Formula  Case  Functional  Remark  Result
polar o-phase (Pca21) ZrO₂ (110) film with 8 layers of metal ions and vacuum on both sides  polar axis ∥ c, biaxial strain ε = +3%, uncapped  HSE06 on r²SCAN+rVV10 geometries  not checked against measurements; the k-mesh can miss a band edge  depth of the bulk conduction band minimum below the mean vacuum level of the two faces 1.38 eV
antipolar o-HfO₂ (001) film (Pbca, freestanding, 4 cation layers thick)  Miller indices referred to a 10.0 × 5.2 × 5.0 Å cell, clean surface  one-shot HSE06 on r²SCAN+rVV10 orbitals and geometries  not checked against measurements; the k-mesh can miss a band edge  depth of the bulk conduction band minimum below the mean vacuum level of the two faces 1.35 eV
polar o-phase (Pca21) Hf₀.₅Zr₀.₅O₂ (001) film with 6 layers of metal ions and vacuum on both sides  polar axis along c, alternating Hf and Zr planes, 4 H₂O adsorbed on each surface and 1 H⁺ transferred from the positive to the negative surface per 26 Å² cell  one-shot HSE06 on r²SCAN+rVV10 orbitals and geometries  not checked against measurements; some molecules are loosely bound and turn easily; sensitive to the arrangement of H; the k-mesh can miss a band edge  electron affinity χ of the positively poled surface, referenced to the bulk conduction band minimum 1.49 eV; electron affinity E_vac − EC (bulk EC, surface with negative bound polarization charge) 1.65 eV
substrate-free ultrathin film of anatase-type TiO₂ (parent space group I41/amd, (110) orientation, 18 cation layers)  bare surfaces  HSE06 on r²SCAN+rVV10 geometries  not checked against measurements; the k-mesh can miss a band edge  depth of the bulk conduction band minimum below the mean vacuum level of the two faces 4.36 eV